Calculated properties

| compound | symmetry | method | resistivity at 300 K of a square wire 8 nm wide [μΩ cm] |
|---|---|---|---|
| orthorhombic La₂PtGe | Amm2 | PBEsol | 59.2 |